Calculated properties

Task: estimate the r²SCAN+U result for LiTl2CoF6 (#71).
Answer: ⟨V_Bader⟩(Li) 3.5 Å3, ⟨V_Bader⟩(Tl) 24.0 Å3, ⟨V_Bader⟩(Co) 7.2 Å3 and ⟨V_Bader⟩(F) 13.2 Å3

Task: estimate the r2SCAN result for LaScMg6 (#123).
Answer: ⟨V_Bader⟩(La) 30.9 Å3, ⟨V_Bader⟩(Sc) 21.7 Å3 and ⟨V_Bader⟩(Mg) 25.3 Å3

Task: estimate the r2SCAN result for WPt6Ga (P4/mmm).
Answer: ⟨V_Bader⟩(W) 12.4 Å3, ⟨V_Bader⟩(Pt) 16.3 Å3 and ⟨V_Bader⟩(Ga) 11.0 Å3

Task: estimate the r2SCAN result for Th4P3S (#166).
Answer: ⟨V_Bader⟩(Th) 22.8 Å3, ⟨V_Bader⟩(P) 27.4 Å3 and ⟨V_Bader⟩(S) 25.0 Å3